Simulation summary

[DFT (r2SCAN)] VCoP (Pnma): Young's modulus E = 353 GPa
[DFT (r2SCAN)] LaNiC2 (Cc): Young's modulus E = 188 GPa